Calculated properties

Task: estimate the r²SCAN ΔSCF on r²SCAN+rVV10 geometries result for a Cl atom (bonded to Ta of the surface) of reacted ClF3 (split into Cl (on Ta) and 3 × F (on Ta)) on bare cubic TaN(100), distorted (coverage 0.65 per nm²) (remark: its lab check passed, but had no case like this; the thin slab distorts; the surface is metastable, as it has a lower form; the slab is probably too thin, so it may be 0.4 eV off; other products may be lower).
Answer: binding energy E<sub>b</sub> of the chlorine 2p3/2 level with respect to the Fermi energy after calibration to one experimental line 198.30 eV

Q: What does DFT-r2SCAN give for an O atom (neighbours Ga at 1.86 Å (which has 3 O), Zn at 1.88 Å (4 O), In at 2.23 Å (6 O), Zn at 2.31 Å (5 O); 2.87 Å from the defect) at interstitial H (charge -1; as H on metal; nearest metals Ga at 1.6 Å, Zn at 2.4 Å, Ga at 3.3 Å, Zn at 3.4 Å and Zn at 3.5 Å) in amorphous InGaZnO4 of low density (4.75 g/cm³) (remark: not checked against measurements; a learned potential made the glass; usually not the lowest form at this charge; without the cell's charged background, about 0.2 eV higher per unit of positive charge; with the core hole its sign may differ)?
A: The O 1s BE shift (initial state only) vs. mean O BE of the defect-free film is -0.07 eV and the O 1s binding energy shift in the initial-state approximation, relative to the same atom without the defect is -0.40 eV.

Q: What does r²SCAN+rVV10 give for the reaction Si-N + H2S → Si-SH + H-N of one molecule with one Si-N bond in amorphous SiN:H network in which H makes up 20% of the atoms (Si<sub>44</sub>N<sub>62</sub>H<sub>26</sub> cell) (at one 1.79 Å bond picked for a low transition state, for a low product and as typical, with the attacked Si bonded to 1 H and 3 N, and the leaving N to 1 H and 2 Si at angles of 109° and 136° to the bond, at the transition state) (remark: the glass is a bond-switching model)?
A: The imag. freq. (rest of host fixed) is 665 cm^-1, the Si–N distance for the scissile bond (attacked to departing atom) is 1.87 Å, the Si(attacked)–S(molecule) distance is 3.15 Å, the interatomic distance between the reacting molecule's S and the migrating H is 1.55 Å and the distance d(N–H) between the leaving and transferred atoms is 1.40 Å.

Q: What does RPBE ΔSCF on r²SCAN+rVV10 geometries give for a C atom (bonded to 3 C and Ru; C-C 1.42 to 1.50 Å, C-Ru 2.23 Å) of gaseous (2,4-dimethylpentadienyl)(ethylcyclopentadienyl)ruthenium (Ru(EtCp)(dmpd)) (free molecule) (remark: its lab check passed, but lacked some of these elements)?
A: The C 1s binding energy (referenced to the vacuum level, calibrated to one measured line) is 290.06 eV and the C 1s CLS relative to C coordinated to 4 H in an isolated CH<sub>4</sub> molecule is -0.78 eV.

Task: estimate the r²SCAN+rVV10 result for trimethyl(pyrrolidino)silane adsorbed on amorphous SiO2 with 4.1 F per nm² (adsorbed without dissociation, 0.69/nm²) (remark: one small patch, and a learned potential made the glass; the surface is metastable, as it has a lower form).
Answer: surface preparation energy (distortion to the adsorption geometry) 0.02 eV, ΔE<sub>def</sub> of the adsorbate 0.03 eV, adsorbate-surface interaction energy E<sub>int</sub> at the adsorbed geometry -0.73 eV and nonlocal dispersion component of E<sub>ads</sub> -0.57 eV

Q: What does r²SCAN+rVV10//rev-vdW-DF2 give for the reaction Co(acac)2* → Co(acac)* + acac* on Co(0001) (acac: acetylacetonate) (remark: this method puts whole depositions too far uphill; its magnetic state may differ from rev-vdW-DF2's; may be bound too weakly, as this method favours another spin)?
A: The reaction energy with each species adsorbed separately is -0.04 eV.

Q: What does r²SCAN+rVV10//rev-vdW-DF2 give for the surface dissociation step CH<sub>3</sub>CCHC(CH<sub>3</sub>)O* + * → CH<sub>3</sub>CCHCCH<sub>3</sub>* + O* on Al/Ni-terminated NiAl(110) (remark: not checked against measurements)?
A: The reaction energy with each species adsorbed separately is -0.49 eV.

Task: estimate the HSE06 ΔSCF on r²SCAN+rVV10 geometries result for a C atom (in C5H9O2; bonded to 4 C) of reacted tBuCOOH (split into C5H9O2 (on Hf) and H (on O)) on hydroxylated monoclinic HfO2(-111), with 2.3 terminal OH and 2.3 bridging OH per nm² (coverage 0.76 per nm²) (remark: its lab check passed, but had no case like this; other products may be lower).
Answer: C 1s XPS peak position on a binding-energy scale zeroed at the adsorbate-free surface's vacuum level and calibrated with one measured line 290.71 eV

Task: estimate the RPBE + transition-state theory with r²SCAN vibrations result for tetragonal Al<sub>3</sub>V (#139) (stoichiometric, D0_22 structure) (remark: the same calculation in r2SCAN missed its lab check on diffusion in compounds; a lower path may exist).
Answer: Arrhenius activation energy of the c-axis mass-transport diffusion coefficient of Al (not the tracer coefficient) at 300 °C 2.71 eV, base-10 logarithm of the net-transport diffusion coefficient of aluminum along [001], as distinct from its tracer value, in cm²/s at 100 °C -37.2, base-10 logarithm of the net-transport diffusion coefficient of aluminum along [001], as distinct from its tracer value, in cm²/s at 300 °C -24.5 and base-10 logarithm of the net-transport diffusion coefficient of aluminum along [001], as distinct from its tracer value, in cm²/s at 400 °C -20.9

Q: What does r²SCAN-D4//ωB97X-D3(BJ) give for gaseous GeCl2(OH)2 (name: dichlorodihydroxygermane) (remark: not checked against measurements)?
A: The vertical ionisation energy (VIE) is 11.06 eV, the adiabatic ionization energy is 10.87 eV, the adiabatic electron affinity is 1.49 eV and the vertical electron detachment energy of the anion is 3.36 eV.

Q: What does DFT-r2SCAN give for an O atom (bonded to 2 In and 1 Ga at 1.84 to 2.17 Å) in amorphous InGaZnO_x (In/Ga/Zn molar ratio 2/2/1) (quenched structure 4, no defects) (remark: such values missed their lab check; a learned potential made the glass)?
A: The ¹⁷O C_Q is 4.38 MHz and the EFG tensor asymmetry is 0.36.

Q: What does rev-vdW-DF2//r²SCAN+rVV10 give for an inhibitor layer of ethanol (bound by EtOH → C2H5O* + ½ H2) on clean W(110) surface (simulation cell cross-section 1.48 nm²) (remark: r2SCAN+rVV10 missed its lab check on layers' densities and losses)?
A: The maximum coverage before sites run out or added molecules gain over 1.2 eV less than the first is 6.7 molecules per nm².

Task: estimate the r²SCAN+rVV10//rev-vdW-DF2 result for the reaction 14/3 RhAl(s) + [RhCl(PF3)2]2(g) → 4 AlF3(s) + 28/9 Rh2P(s) + 4/9 RhP2(s) + 1/3 [AlCl3]2(g) (remark: this method missed its lab check, putting depositions too far uphill).
Answer: electronic energy of reaction -21.08 eV, free energy change of the reaction at 200 °C, 1 bar of each gas -19.67 eV, free energy change of the reaction at 300 °C, 1 bar of each gas -19.37 eV and free energy change of the reaction at 400 °C, 1 bar of each gas -19.08 eV

Q: What does ωB97M(2)//PBE0-D3(BJ) give for the gas-phase reaction Ti(OSiMe3)4 → Ti(OSiMe3)3 + OSiMe3 (remark: not checked against measurements)?
A: The bond dissociation enthalpy at 298 K is 493.2 kJ mol⁻¹.

Task: estimate the a collision-limit estimate on CCSD(T)//PBE0-D3(BJ) result for the gas-phase reaction [ScH3]2 → 2 ScH3 (remark: not checked against measurements).
Answer: log10 k<sub>∞</sub> (s⁻¹), upper bound, 200 °C -10.0, log10 k<sub>∞</sub> (s⁻¹), upper bound, 300 °C -4.9 and log10 k<sub>∞</sub> (s⁻¹), upper bound, 400 °C -1.4

Q: What does r²SCAN+rVV10 give for a freestanding (101)-oriented Hf<sub>0.5</sub>Zr<sub>0.5</sub>O<sub>2</sub> thin film 8 cation layers thick, cut from the ferroelectric orthorhombic Pca2_1 phase (polar axis c, Hf and Zr in alternate planes, with 1 × (O²⁻ added on the positive face and O²⁻ taken off on the negative face) per 37 Å² cell) (remark: not checked against measurements; it may have no barrier to the lower form; only metastable; the k-mesh can miss a band edge)?
A: The electron affinity χ of the positively poled surface, referenced to the bulk conduction band minimum is 3.03 eV and the electron affinity of the P− face measured from the bulk E<sub>C</sub> is 0.60 eV.

Q: What does RPBE//rev-vdW-DF2 give for an adlayer of tmeda on Ni/Si-terminated NiSi(010) (axes b < a < c) (1.16 nm² cell, tmeda: tetramethylethylenediamine) (remark: not checked against measurements; a wider cell binds a lone adsorbate more strongly)?
A: The average E<sub>ads</sub> at 0.9 adsorbates/nm², negative for exothermic adsorption is 0.38 eV.

Q: What does DFT-r2SCAN give for the Cl-H pair (Cl<sub>O</sub>–H<sub>i</sub>) in alpha-Al<sub>2</sub>O<sub>3</sub> (#167) (charge +2, C1 symmetry, local vibrational mode: the 2nd highest of 3, a bend or wag of H across its bond to O)?
A: The fraction of the mode's kinetic energy localized on the defect's H atom is 0.94, the mode kinetic energy fraction on O at 0.99 Å from the defect's H is 0.04 and the inclination to the c axis of the motion of the hydrogen atom in the defect is 57 degrees.

Q: What does r²SCAN ΔSCF on r²SCAN+rVV10 geometries give for a surface N atom (bonded to 4 Al; 0.1 Å below the adsorbate-free surface's top heavy atom; one of 2 alike) beside reacted WF6 (split into F4W (on Al and N) and 2 × F (on Al)) on bare AlN(10-10) (coverage 1.08 per nm²) (remark: its lab check passed, but had no case like this; other products may be lower)?
A: The N 1s XPS peak position on a binding-energy scale zeroed at the adsorbate-free surface's vacuum level and calibrated with one measured line is 400.93 eV, the N 1s relative binding energy (substrate line set to zero) is -0.18 eV, the initial-state N 1s chemical shift referenced to the substrate signal is -0.46 eV and the final-state contribution to the N 1s core-level shift relative to the substrate peak is 0.28 eV.

Task: estimate the LAK on r²SCAN geometries result for an In atom (bonded to 6 O; to 5 O without the defect; 2.75 Å from the defect) at interstitial H (charge -1; as a hydroxyl; nearest metals Zn at 2.4 Å, Zn at 2.5 Å, Zn at 2.5 Å, Ga at 2.7 Å and In at 2.8 Å) in amorphous InGaZnO_x (In/Ga/Zn molar ratio 5/1/6) (remark: such values missed their lab check, which had only other elements; a learned potential made the glass; it may ionize in a larger cell; metals trap two of the electrons, and in HSE06 such forms are almost never as stable as charge +1; includes a lasting rearrangement of the glass).
Answer: C_Q (e²qQ/h) of ¹¹⁵In -148 MHz

Q: What does ωB97M-V/SMD//B3LYP-D4 with 12 explicit outer waters give for the ligand substitution [Ni(H<sub>2</sub>O)<sub>6</sub>]²⁺ + C<sub>2</sub>H<sub>6</sub>O<sub>2</sub> ⇄ [Ni(C<sub>2</sub>H<sub>6</sub>O<sub>2</sub>)(H<sub>2</sub>O)<sub>4</sub>]²⁺ + 2 H<sub>2</sub>O in aqueous medium (ligand, in any protonation state: ethylene glycol) (remark: this method missed its lab check; the method's mean absolute error on like measurements is 1.8 log units)?
A: The log stability constant (log₁₀ K) at 25 °C is 1.7 and the ΔG° of reaction at 25 °C is -9.8 kJ mol⁻¹.

Q: What does DD-PBE0 on HSE06 geometries give for a vacancy of O in Si2N2O (Cmc21) (charge +1, spin 1/2, about Cs symmetry, nucleus: Si with 1 O at 1.62 Å and 3 N at 1.71 to 1.75 Å, 3.0 Å from the atom with the most spin, mean of 2 alike) (remark: this charge is never the stable one)?
A: The local spin population from Voronoi analysis is 0.004 electrons.

Task: estimate the ωB97M-V//ωB97X-D3(BJ) result for gaseous CH2ClCH2 (remark: not checked against measurements).
Answer: AEA (anion consists of loosely bound fragments) 2.95 eV

Q: What does a collision-limit estimate on ωB97M(2)//PBE0-D3(BJ) give for the gas-phase reaction Ni(MeCp)2 → Ni(MeCp) + MeCp (remark: not checked against measurements)?
A: The log10 k<sub>∞</sub> (s⁻¹), upper bound, 200 °C is -20.5, the log10 k<sub>∞</sub> (s⁻¹), upper bound, 300 °C is -13.4 and the log10 k<sub>∞</sub> (s⁻¹), upper bound, 400 °C is -8.4.

Q: What does DFT-r2SCAN give for an In atom (neighbours O at 2.14, 2.17, 2.19, 2.24, 2.25 and 2.36 Å; nearest metal In at 3.13 Å; 2.77 Å from the defect) at interstitial H (charge +1; as a hydroxyl; nearest metals Zn at 2.3 Å, Zn at 2.4 Å, In at 2.4 Å, Zn at 2.4 Å and In at 2.8 Å) in amorphous In-Zn oxide (In:Zn = 1:2) (remark: not checked against measurements; a learned potential made the glass; without the cell's charged background, about 0.2 eV higher per unit of positive charge; with the core hole its sign may differ)?
A: The In 1s BE shift (initial state only) vs. mean In BE of the defect-free film is 0.33 eV and the In 1s binding energy shift in the initial-state approximation, relative to the same atom without the defect is 0.30 eV.

Task: estimate the r²SCAN+rVV10 result for hexafluorobutadiene adsorbed on amorphous Si3N4 with 4.3 NH2 and 4.3 NH per nm² (adsorbed without dissociation, 0.86/nm²) (remark: not checked against measurements; one small patch, and a learned potential made the glass; the surface is metastable, as it has a lower form; at best metastable, as a reacted form is lower in r2SCAN+rVV10).
Answer: adsorption energy (negative if bound) -0.58 eV

Task: estimate the HSE06 on r²SCAN geometries result for an In atom (bonded to 6 O at 2.15 to 2.25 Å) in amorphous In-Zn oxide (In:Zn = 5:1) (defect-free, quenched sample 1) (remark: such values missed their lab check, which had only other elements; a learned potential made the glass; the sign means little, as η is near 1).
Answer: C_Q (e²qQ/h) of ¹¹⁵In 94 MHz

Q: What does ωB97M-V//ωB97X-D3(BJ) give for the gas-phase fragmentation of IrBr(CO)⁺ to Br⁺ and neutral Ir(CO) (remark: not checked against measurements)?
A: The dissociation energy D_0 is 5.56 eV.

Task: estimate the r²SCAN+rVV10 result for the reaction Si-C + HF → Si-F + H-C of one molecule with one Si-C bond in a-SiBCN (8 at.% H, Si<sub>28</sub>B<sub>24</sub>N<sub>54</sub>C<sub>8</sub>H<sub>10</sub> supercell) (scissile bond of 1.98 Å chosen to give a low-energy transition structure, attacked Si center bearing 3 N and 1 C, departing C bearing 1 B and 3 Si, angled 97°, 102° and 136° from that bond) (remark: this method missed its lab check on reaction energies; the glass is a bond-switching model; other bonds change too; this glass's gap and easiest reactions may be those of defects; the molecule splits at another bond first).
Answer: net reaction energy E<sub>rxn</sub> (reference: molecule in vacuum and empty glass matrix, negative values favorable) 1.08 eV

Q: What does DD-PBE0 on HSE06 geometries give for the Si-vacancy pair (Si<sub>Ga</sub>–V<sub>Ga</sub>) in wurtzite GaN (#186) (charge 0, spin 1, about C1 symmetry, nucleus: Ga with 4 N at 1.93 to 1.95 Å, 3.89 Å from the atom with the most spin, mean of 2 alike) (remark: the ground state is unsure; the isotropic part lacks core polarization)?
A: The isotropic hf interaction constant a of ⁶⁹Ga is -48.2 MHz and the anisotropic part (A∥ − a<sub>iso</sub>)/2 of the ⁶⁹Ga hyperfine interaction is 0.39 MHz.

Task: estimate the ωB97M-V/C-PCM//B3LYP-D4 result for the aqueous cleavage of the Y-O bond of Y(OH)2(H2O)-OY(OH)2(H2O) (a cluster model of Y2O3) by HF2⁻ (3 further explicit waters, etchant at 1 mol/L, a path on which the metal first binds the new group) (remark: this method missed its lab check; includes the metal's uptake of water; the metal may hold too few waters; forms with a further bridge, which can be much lower, were left out).
Answer: ΔG of the reactant complex vs. separated reactants (25 °C) -90.6 kJ mol⁻¹, free energy of the Y–F bond-forming transition state TS1 relative to the isolated reactants at 25 °C -71.1 kJ mol⁻¹, ΔG for forming the first intermediate, with the bond unbroken and a new non-water ligand on the metal, from the separate reactants at 25 °C -157.8 kJ mol⁻¹, Gibbs energy of the Y–F bond-forming transition state (TS2) at 25 °C measured from the reactants at infinite separation -107.1 kJ mol⁻¹, ΔG(separated reactants → Int2) at 25 °C, with the bond still intact and a new ligand other than water on the metal -191.5 kJ mol⁻¹ and TS3 free energy vs. free reactants (Y-O bond rupture, 25 °C) -126.7 kJ mol⁻¹

Task: estimate the r²SCAN+rVV10 result for the band of the Ge-H stretch of GeH bonded to three Si (one mode per cell) at the reacting site after the step Cl* + H* → HCl(g) (with one atom from each of two neighbouring top atoms that aren't dimerised (SiH-Cl and GeH-H); each site atom also has an outer H) on otherwise H-covered Si(001)-2×1 (2.4 nm² cell) (remark: the product may have lower forms).
Answer: harmonic frequency ω 2070 cm^-1, anharmonic wavenumber ν̃_anh (Morse approximation) 1991 cm^-1 and harmonic freq. (deuterated, H → D) 1474 cm^-1